DFT results

Mg3Zn2CdTe6 (P31m) by PBEsol -> volume 31.6 Å³/atom
Cd2Hg2S3Se (R3m), In_{Hg} defect (next to 3 S and 1 Se), 1 of 8 replaced by PET-MAD-S 1.6 (machine-learned potential) -> substitution energy -1.12 eV
Heusler LuCu2In by PBE -> lattice constant a 6.572 Å, density 9.754 g/cm³, mean distance to the nearest neighbour 2.846 Å, shortest distance between two atoms 2.846 Å; vs observed: a = 6.509 Å (MnCu2Al type)
ordered Ge0.625Si0.375 (P1) by PBEsol -> lattice constant a 3.957 Å, lattice constant b 6.840 Å, lattice constant c 6.848 Å
Y4MgZnSe8 (I-4m2), Sb_{Se} defect (next to 1 Mg and 3 Y), 1 of 16 replaced by PBE -> lattice constant a 8.218 Å, lattice constant c 11.73 Å, mean distance from the doped site to its 4 nearest neighbours 2.987 Å, change in volume per atom 1.312 %
silver indium telluride (11-20) (R3m), slab thickness = 6.6 Å by PBEsol -> surface energy 0.26 J/m2
ordered Hf0.75Zr0.25O2 (Pmm2), N_{O} defect (site 2 of 6), 3.12% N doping by vdW-DF -> net spin moment of the cell 1 μB, largest spin moment on one atom 0.608 μB
InAlP2 (P3m1), (11-20) surface, 14.0 Å film by PET-OMat-S (machine-learned potential) -> surface energy 0.59 J/m2
B2 MgSc (110), slab thickness = 5.0 Å by PBEsol -> theoretical band gap 0.00 eV
LaYCl6 (P-6) by PBE -> mean electronic relative permittivity 3.897, long-wavelength refractive index (mean over directions) 1.974, birefringence (extraordinary less ordinary index) 0.086
PdAuSn2 (P-3m1) by r2SCAN -> density of states within about 0.2 eV of the Fermi level 0.338 states/eV per atom, mean Fermi velocity 9.995 10⁵ m/s
δ-titanium hydride (110) (Fm-3m), slab thickness = 9.3 Å by RPBE (remark: doubtful: it includes the strain energy of another functional's geometry) -> surface energy 1.60 J/m2
BAlAsSb (R3m), (11-20) surface, 3.8 Å film by RPBE -> ionization energy 5.19 eV
TiMoS2Te2 (P3m1) by r2SCAN -> density of states within about 0.4 eV of the Fermi level 0.360 states/eV per atom
germanium disulfide (Ibam), neutral H_{i} defect, -2.4% biaxial (001) strain, 36-atom supercell, Ge-rich conditions by r²SCAN+D3(BJ) (remark: doubtful: it includes the strain energy of another functional's geometry) -> defect formation energy 1.48 eV
NiIr3 (Pm-3m) by WC -> net moment 0.33 μB/atom